Simulation summary

YbMgGe [Pnma] by r2SCAN meta-GGA → calculated density 6.70 g/cm^3, energy above the convex hull of competing phases 10 meV atom⁻¹, crystal binding energy relative to isolated atoms 3.20 eV/atom, density of states at the Fermi level 0.69 per eV per atom
Ra₂BeF₆ [P3̄m1] by r2SCAN meta-GGA → calculated density 7.48 g/cm^3, crystal binding energy relative to isolated atoms 5.13 eV/atom
AgNb₂S₄ [P3m1] by rev-vdW-DF2 → calculated density 5.35 g/cm^3, energy above the convex hull of competing phases 11 meV atom⁻¹, density of states at the Fermi level 0.45 per eV per atom
MoH2 [P63mc] by r2SCAN meta-GGA → calculated density 7.82 g/cm^3, energy above the convex hull of competing phases 61 meV atom⁻¹, density of states at the Fermi level 0.27 per eV per atom
ZrTiS₄ [P2/m] by r2SCAN meta-GGA → calculated density 3.35 g/cm^3, energy above the convex hull of competing phases 23 meV atom⁻¹, crystal binding energy relative to isolated atoms 5.32 eV/atom
BaCaTi₂O₆ [Pmc2₁] by r2SCAN meta-GGA → calculated density 5.01 g/cm^3, energy above the convex hull of competing phases 32 meV atom⁻¹, crystal binding energy relative to isolated atoms 6.45 eV/atom
Li₂As [Fm3̄m] by DFT (PBEsol) → calculated density 2.75 g/cm^3, density of states at the Fermi level 0.69 per eV per atom
LaTeCl [P4/nmm] by rev-vdW-DF2 → calculated density 5.94 g/cm^3, energy above the convex hull of competing phases -21 meV atom⁻¹
SrHfS₃ [Pnma] by r2SCAN+rVV10 → calculated density 5.37 g/cm^3, energy above the convex hull of competing phases -42 meV atom⁻¹, crystal binding energy relative to isolated atoms 5.69 eV/atom
Ba₂PtIrN₂ [P4/mmm] by DFT (PBEsol) → calculated density 9.13 g/cm^3, density of states at the Fermi level 0.30 per eV per atom
Y₂O [I4₁/amd] by r2SCAN meta-GGA → calculated density 5.33 g/cm^3, density of states at the Fermi level 0.63 per eV per atom
CsBr2Cl [P2/m] by r2SCAN+rVV10 → calculated density 3.75 g/cm^3, crystal binding energy relative to isolated atoms 2.45 eV/atom
YMg₂Tl [P4/mmm] by r2SCAN meta-GGA → calculated density 5.79 g/cm^3, crystal binding energy relative to isolated atoms 2.68 eV/atom, density of states at the Fermi level 0.474 per eV per atom
KLiNiC₂ [Cm] by r2SCAN+rVV10 → calculated density 2.18 g/cm^3, crystal binding energy relative to isolated atoms 4.47 eV/atom
Tl₂Ge₂Te₃ [R3̄m] by r2SCAN+rVV10 → calculated density 7.50 g/cm^3, energy above the convex hull of competing phases 83 meV atom⁻¹, crystal binding energy relative to isolated atoms 3.03 eV/atom, density of states at the Fermi level 0.04 per eV per atom
CdSn₂Br₆ [C2/m] by r2SCAN+rVV10 → calculated density 5.23 g/cm^3, energy above the convex hull of competing phases 2 meV atom⁻¹, crystal binding energy relative to isolated atoms 2.81 eV/atom
BaCu₂S₂ [P3̄m1] by r2SCAN meta-GGA → calculated density 5.44 g/cm^3, energy above the convex hull of competing phases 86 meV atom⁻¹, crystal binding energy relative to isolated atoms 4.18 eV/atom
La₂CH₂ [P3̄m1] by r2SCAN meta-GGA → calculated density 5.46 g/cm^3, crystal binding energy relative to isolated atoms 4.49 eV/atom, density of states at the Fermi level 0.07 per eV per atom
PtBr2 [P21/c] by r2SCAN+D4 → calculated density 7.52 g/cm^3, energy above the convex hull of competing phases 25 meV atom⁻¹; vs experiment: PtBr2 (phase not stated): density 6.65 g/cm³ (298 K)
Na₃H(OH)₂ [C2] by r2SCAN meta-GGA → calculated density 2.01 g/cm^3, energy above the convex hull of competing phases 17 meV atom⁻¹, crystal binding energy relative to isolated atoms 3.13 eV/atom
Na7As3H2 [I4/mmm] by DFT (PBEsol) → calculated density 2.45 g/cm^3
NaCdAsTe₃ [R3m] by r2SCAN meta-GGA → calculated density 5.31 g/cm^3, crystal binding energy relative to isolated atoms 2.40 eV/atom
KSnP [P6₃mc] by r2SCAN+rVV10 → calculated density 3.60 g/cm^3, energy above the convex hull of competing phases -43 meV atom⁻¹, crystal binding energy relative to isolated atoms 3.11 eV/atom
NaVO3 [Pm] by r2SCAN meta-GGA → calculated density 3.47 g/cm^3, crystal binding energy relative to isolated atoms 5.29 eV/atom; vs experiment: NaVO3 (β, metamunirite, Pnma): density 2.877 g/cm³ (synthetic, specific gravity)